DFT results

Formula	Theory	Remark	Energy difference ΔE with respect to the P63/m phase [meV atom⁻¹]
gamma-silicon nitride	r2SCAN	doubtful: it includes the strain energy of another functional's geometry	169.1